Calculations on aqueous [Zr(C6H8N3O2)(OH)3(H2O)] (capped octahedral, singlet, ligand bound by 1 amine N, 1 carboxyl O and 1 ring N, protonated at ring N; ligand, in any protonation state: L-histidinate) with B3LYP-D4/C-PCM with 12 explicit outer waters yield a mean coordination bond length ⟨Zr–O(carboxyl)⟩ of 2.255 Å, a Zr–N(ligand amine) distance (mean) of 2.368 Å, an average distance from zirconium to the nitrogen donor in the ligand's ring of 2.387 Å, a mean zirconium–oxygen distance for coordinated OH⁻ of 2.057 Å, a mean Zr–O(aqua) distance of 2.362 Å and a hydrogen-bond number N<sub>HB</sub> (donor: solute, acceptor: outer waters) of 6. Calculations on Zr(C<sub>3</sub>H<sub>2</sub>O<sub>4</sub>)<sub>2</sub>(OH)(H<sub>2</sub>O)<sub>2</sub>⁻ (aq) (pentagonal bipyramidal, singlet, ligand bound by 4 carboxyl O; ligand, in any protonation state: malonate) with B3LYP-D4/C-PCM with 12 explicit outer waters yield a mean coordination bond length ⟨Zr–O(carboxyl)⟩ of 2.154 Å, a mean zirconium–oxygen distance for coordinated OH⁻ of 2.020 Å, a mean Zr–O(aqua) distance of 2.270 Å, a hydrogen-bond number N<sub>HB</sub> (donor: solute, acceptor: outer waters) of 4 and a number of hydrogen bonds donated to the solute by outer-shell water molecules of 8.